First-principles data

## 3C-SiC (space group F-43m) doped with 1.5×10²¹ cm⁻³ Cd occupying 3.12% of the Si sites, periodic array of neutral dopants, at the undoped r2SCAN lattice, no spin-orbit coupling
r²SCAN results
remark: not checked against measurements; the valence band edge is ill-defined
calculated mean position of the lowest impurity band in the minority spin channel within the gap above E_VBM: 0.34 eV
calculated E_min(IB, minority spin) − E_VBM for the lowest in-gap impurity band: 0.16 eV
calculated maximum energy of the lowest minority-spin defect band in the gap above the valence band edge: 0.81 eV
occupation of the lowest in-gap minority-spin impurity band: 92 %
fraction on Cd of the lowest minority-spin impurity band in the gap: 20 %
percentage of the lowest-energy minority-spin dopant-induced gap band residing on atoms next to cadmium: 42 %